First-principles data

the elementary step HCOOH* ⟶ CHOH* + O* on a Ru(0001) surface precovered with 4-isopropyltoluene at 0.6 nm⁻² (1.59 nm² cell, cymene: p-cymene) was studied in RPBE//rev-vdW-DF2 (remark: an adsorbed state may be short-lived), where its reverse activation barrier from the separately adsorbed products equals 0.95 eV.